Mg₄InSn (space group P4/mmm, No. 123) was studied in r²SCAN+SOC, where its N(E) within ~0.2 eV of EF equals 0.296 states/eV per atom.

SrGaScS₄ (space group P4/nbm, No. 125) (on the lattice of SrGaAlS4) was studied in r²SCAN, where its calculated E_gap equals 3.32 eV.

Within r²SCAN, tetragonal GeO₂ (+3% shear strain between [001] and [100]) is found to have a softest optical mode frequency at q = 0 (negative if unstable) of 165.5 1/cm.

Within GGA-PBEsol, Ga₂AlP₂As (space group Imm2, No. 44) (+3% biaxial strain in the (010) plane) is found to have an elastic strain energy of 18.97 meV/atom and an average in-plane normal stress (+ tensile, − compressive) of 4.753 GPa.

Within rVV10, Sn₄SiS₄Se₆ (space group P3m1, No. 156) is found to have an elastic stiffness coefficient c33 of 33.14 GPa, an elastic stiffness coefficient c44 of 9.48 GPa and a Poisson's ratio from the Hill-averaged bulk and shear moduli of 0.283.

Ba₄SrAu₂S₇O (space group Cm, No. 8) (+1.5% biaxial strain in the (100) plane) was studied in RS-DDH, where its calculated Eg^dir equals 1.411 eV.

NiAs-type PdTe was studied in rev-vdW-DF2 (remark: without LO-TO splitting), where its highest optical phonon frequency at Γ equals 165 1/cm.

Heusler Co₂FeSi (+1.5% biaxial strain in the (001) plane) was studied in GGA-PBEsol, where its volume per atom equals 10.8 Å3/atom.

Sc3InN4 (space group Cmmm) was studied in r²SCAN, where its volume per atom equals 11.8 Å3/atom.

TlInS (space group Cmcm, No. 63) was studied in HISS, where its calculated E_gap equals 0.00 eV.

Within PBEsol+DMFT, Rb₂NiBr₅ (space group I4mm, No. 107) is found to have a largest persistent d-electron local moment in the paramagnet of 1.043 Bohr magnetons and an instantaneous d-shell moment (maximum over sites) of 1.404 Bohr magnetons.

Within r²SCAN+rVV10, Sn₂PtS₃Se₃ (space group Cm, No. 8) (at 1 GPa) is found to have a unit cell dimension a of 19.07 Å, a lattice constant b of 3.694 Å, a c of 5.736 Å, a mass per unit volume of 6.292 g/cc, a mean nearest-neighbour distance of 2.514 Å and a min. Pt–1NN distance of 2.407 Å.

IrNi (space group P4/mmm, No. 123) was studied in GGA-PBEsol, where its N(E) within ~0.2 eV of EF equals 1.131 states/eV per atom, its mean Fermi speed equals 3.984 10⁵ m/s, its Voigt–Reuss–Hill shear modulus equals 146.2 GPa, its Hill Young's modulus EH equals 379.0 GPa, its elastic stiffness coefficient c11 equals 515.7 GPa and its elastic stiffness coefficient c12 equals 201.4 GPa.

Within PBEsol+D3, BaMgO2 (space group P3121) is found to have an E_form of -2.85 eV/atom.

Within r²SCAN+rVV10, Co₃Al₂ (space group R-3m, No. 166) is found to have a magnetic moment per atom of 0.70 μB per atom.

Within HSE, B19 TiAu martensite (-3% biaxial strain in the (100) plane, other dimensions held) (remark: without LO-TO splitting) is found to have a highest optical phonon frequency at Γ of 254 1/cm.

W3Ti (space group Ama2) was studied in HISS+SOC, where its calculated E_gap equals 0.00 eV.

GeSiC₂ (space group R3m, No. 160) (at 5 GPa) was studied in PET-OMAD-S+D3(BJ) (machine-learned potential), where its volume per atom equals 11.0 Å3/atom.

Within GGA-PBEsol, CsZnSbBr5Cl (space group P1) is found to have an E_form of -1.12 eV/atom.

PbSn₂ZnSeS₃ (space group Cm, No. 8) was studied in r²SCAN (remark: doubtful), where its mh* (harmonic average over directions) equals 0.336 m_e.

Within GGA-PBEsol, Ba₂AlNbO₆ (space group P4/mmm, No. 123) is found to have a volume per atom of 12.7 Å3/atom.

IrCu₈ (space group I4/mmm, No. 139) was studied in PET-MAD-S 1.6 (machine-learned potential), where its volume per atom equals 11.8 Å3/atom.

BaTiN2 (space group P4/nmm) was studied in DFT-LDA, where its mh* (harmonic average over directions) equals 0.720 m_e.

Ca₄BiSeSI (space group I-4m2, No. 119) was studied in GGA-PBEsol (remark: doubtful: the cell and its end members may not have kept one structure), where its energy relative to the composition-weighted average of Ca₄BiSe₂I and Ca₄BiS₂I in their I4/mmm forms equals -1.826 meV/atom.